At the r2SCAN level, Pt substituting for Si in beta-silicon nitride in P6_3/m (net charge -4, off-centre Pt in the optimised geometry) shows a distance r(Pt–N) to the 3rd nearest of the N atoms adjacent to Pt or to its site before relaxation of 2.31 Å, a Pt–N stretching force constant for the 3rd nearest N among the neighbors of Pt and of its initial site of 3.4 eV/Å², a platinum–silicon separation (2nd closest Si atom neighbouring Pt or its initial position) of 2.38 Å, a k_stretch(Pt–Si) for the 2nd nearest Si neighbouring Pt or its starting site of 5.9 eV/Å², an interatomic distance between Pt and the 4th nearest of the nitrogen atoms neighboring it or its starting position of 2.49 Å and a stretching constant k(Pt–N) for the 4th nearest N among atoms neighboring Pt or its starting site of 0.5 eV/Å².